Crystal	Case	Method	Remark	log10 of the Mo(110)/SiO$_{2}$ uptake rate ratio at 250 °C	log10 of the Mo(110)/SiO$_{2}$ uptake rate ratio at 400 °C	log10 of the Mo(110)/SiO$_{2}$ uptake rate ratio at 550 °C
clean molybdenum (110) versus OH-terminated amorphous SiO$_{2}$ (4.1 OH/nm²)	initial uptake of MoCl5 after the inhibitor N,N-dimethylaniline (100 Pa; a layer with a one-molecule gap in each cell wherever it stays), precursor at 10 Pa	transition-state theory on rev-vdW-DF2//r2SCAN+rVV10 (no better than guessing on published processes)	this method missed its lab check on sticking probabilities; first steps on ideal surfaces, not a film's selectivity; one patch of a glass that a learned potential made; the slab has a lower form; this approach missed its lab check on selectivity; uptake on Mo(110) may be too high; uptake on SiO2 may be too low	2.0	2.5	2.8